Crystal; Space group; Theory; Calculated Eg^dir (with SOC) [eV]; lab value
alpha-TeI; -; r²SCAN+rVV10; 0.95; band gap = 1.32 eV (α, single crystal, 300 K, direct, optical absorption)
Na2SnHBr5; Cmc2_1; r²SCAN+rVV10; 2.91; -
NaInTeSe; Cc; r²SCAN+rVV10; 1.67; -
Pb3Nb4O13; R3m; r2SCAN meta-GGA; 3.18; -
RbPb2IO6; P2_1/c; r2SCAN meta-GGA; 3.05; -
Na5SnAs3; P21/c; r2SCAN meta-GGA; 0.95; -
CsKHfS3; C2/c; r²SCAN+rVV10; 2.70; -
Sn2BrCl3; C2/m; r²SCAN+rVV10; 2.71; -
ordered Cs1.5K0.5HgCl4; P-3m1; r²SCAN+rVV10; 3.52; -
GaPTeSe3; P1; r²SCAN+rVV10; 1.54; -
FeTeS; Pmn2_1; r2SCAN meta-GGA; 0.89; -
Na2Cu2HfSe4; C2/m; r2SCAN meta-GGA; 0.08; -
KAcSnSe3; P2_1/m; r²SCAN+rVV10; 1.23; -
Cs2TlP; Imm2; r²SCAN+rVV10; 0.81; -
C16H19IO3S; P-1; r²SCAN+rVV10; 3.26; -
Rb2Pt(SeO3)2; C2/m; r²SCAN+rVV10; 2.27; -
PbCd4O5; I4/m; r2SCAN meta-GGA; 1.81; -
Na3Ca3IO8; R-3m; r2SCAN meta-GGA; 1.49; -
Cs3HgBr5; Pnma; r²SCAN+rVV10; 2.76; -
Zn(IO3)2; P21; r2SCAN meta-GGA; 3.67; -
RaTeF; C2/m; r²SCAN+rVV10; 1.61; -
Na2(H6TeO6)(SO4); Cc; r2SCAN meta-GGA; 3.88; -
C20H20Cl4I2N4; P-1; r²SCAN+rVV10; 2.89; -
TeSe; P2_12_12_1; r²SCAN+rVV10; 1.07; Se0.5Te0.5 (alloy, P3121): optical gap = 0.75 eV (approximate, nominal composition, optical absorption)